Calculations on FrCaI3 (P63/mmc) with r²SCAN+rVV10 yield a valence-band hole effective mass within the ab plane of 0.98 mₑ and a hole effective mass along c of 2.4 mₑ. With r²SCAN+rVV10, we obtain for C14H11IN2S (P-1, #2) a m* of holes at 6° from the normal to (100) of 1.7 mₑ, an effective mass of holes at 21° to the b-axis of 3.8 mₑ and a hole band mass in a direction inclined at 18° to [001] of 11 mₑ. Calculations on NaAlP2O7 (sodium aluminium diphosphate) (P2_1/c, #14) with r2SCAN meta-GGA yield a hole band mass in a direction inclined at 5° to [001] of 1.9 mₑ, a b-axis hole mass mh,b of 5.6 mₑ and a m* of holes at 5° from the normal to (100) of 13 mₑ. With r²SCAN+U, we obtain for SrMg14FeO16 (Pmmm, #47) a hole effective mass along a of 12 mₑ and a hole effective mass along c of 41 mₑ. Calculations on RbCaLaCl6 (P-31c, #163) with r²SCAN+rVV10 yield a valence-band hole effective mass within the ab plane of 16 mₑ and a hole effective mass along c of 4.6 mₑ. With r²SCAN+rVV10, we obtain for RbK2Np3S8 (Cm, #8) a hole band mass in a direction inclined at 7° to [100] of 4.3 mₑ, a b-axis hole mass mh,b of 5.9 mₑ and a valence-band hole effective mass at an angle of 7° to the reciprocal axis c* of 19 mₑ. With r²SCAN+rVV10, we obtain for PaGeSe3 (Pmc2_1, #26) a hole effective mass along c of 0.80 mₑ, a hole effective mass along a of 1.0 mₑ and a b-axis hole mass mh,b of 6.2 mₑ. Calculations on C22H10O4 (P-1) with r²SCAN+rVV10 yield a hole band mass in a direction inclined at 15° to [100] of 6.3 mₑ, a valence-band hole effective mass at an angle of 16° to the reciprocal axis c* of 11 mₑ and an effective mass of holes at 5° to the ac-plane normal of 36 mₑ. Calculations on AgCoF4 (C2/m, #12) with r²SCAN+U yield a b-axis hole mass mh,b of 1.7 mₑ and a hole effective mass along a of 23 mₑ. With r²SCAN+U, we obtain for YCoTeO6 (P-31c) a valence-band hole effective mass within the ab plane of 7.7 mₑ and a hole effective mass along c of 3.9 mₑ. With r²SCAN+rVV10, we obtain for NpSe2BrCl (P-1, #2) an effective hole mass 14° away from the [01−1] direction of 19 mₑ, an effective hole mass 13° away from the [101] direction of 22 mₑ and an effective hole mass 22° away from the [1−1−1] direction of 50 mₑ. With r²SCAN+rVV10, we obtain for C12H26N2O10 (P-1, #2) an effective hole mass 18° away from the [011] direction of 26 mₑ.